Simulation summary

r²SCAN+U predicts that Sr(VO)2(PO4)2 in Fdd2 has a shear modulus of elasticity of 66.8 GPa, a Young's modulus of elasticity of 168 GPa, a Poisson's ratio σ of 0.26, a crystallographic density D_x of 3.96 g/cm³, a bulk modulus −V(∂P/∂V) of 114 GPa and a universal elastic anisotropy (A_U) of 0.65. r²SCAN predicts that Ru1 Sc8 Zn2 in C2/m, #12 has a shear modulus of elasticity of 32.3 GPa, a Young's modulus of elasticity of 84.5 GPa, a Poisson's ratio σ of 0.31, a crystallographic density D_x of 4.27 g/cm³, a bulk modulus −V(∂P/∂V) of 73.6 GPa and a universal elastic anisotropy (A_U) of 1.2. r²SCAN gives As2 O9 Zr2 in Cmce, #64 a shear modulus of elasticity of 55.0 GPa, a Young's modulus of elasticity of 146 GPa, a Poisson's ratio σ of 0.33, a crystallographic density D_x of 4.22 g/cm³, a bulk modulus −V(∂P/∂V) of 137 GPa and a universal elastic anisotropy (A_U) of 0.73. r²SCAN predicts that Cu1 O4 Se1 in C222₁, #20 has a shear modulus of elasticity of 22.3 GPa, a Young's modulus of elasticity of 52.4 GPa, a Poisson's ratio σ of 0.18, a crystallographic density D_x of 4.09 g/cm³, a bulk modulus −V(∂P/∂V) of 25.4 GPa and a universal elastic anisotropy (A_U) of 2.0. r²SCAN predicts that In2 Nb5 Ti4 in C2/m, #12 has a shear modulus of elasticity of 43.7 GPa, a Young's modulus of elasticity of 118 GPa, a Poisson's ratio σ of 0.35, a crystallographic density D_x of 7.35 g/cm³, a bulk modulus −V(∂P/∂V) of 133 GPa and a universal elastic anisotropy (A_U) of 1.3. r²SCAN+rVV10 gives K3GdAs2S8 in C2/c a shear modulus of elasticity of 10.8 GPa, a Young's modulus of elasticity of 27.3 GPa, a Poisson's ratio σ of 0.27, a crystallographic density D_x of 3.01 g/cm³, a bulk modulus −V(∂P/∂V) of 18.2 GPa and a universal elastic anisotropy (A_U) of 0.74. r²SCAN gives Ca1 Cu1 La1 S3 in Pnma, #62 a shear modulus of elasticity of 35.2 GPa, a Young's modulus of elasticity of 90.4 GPa, a Poisson's ratio σ of 0.28, a crystallographic density D_x of 4.41 g/cm³, a bulk modulus −V(∂P/∂V) of 69.6 GPa and a universal elastic anisotropy (A_U) of 0.41. r²SCAN+U gives Cl3 Fe1 K1 in Pnma, #62 a shear modulus of elasticity of 14.0 GPa, a Young's modulus of elasticity of 35.5 GPa, a Poisson's ratio σ of 0.27, a crystallographic density D_x of 2.80 g/cm³, a bulk modulus −V(∂P/∂V) of 25.3 GPa and a universal elastic anisotropy (A_U) of 0.50.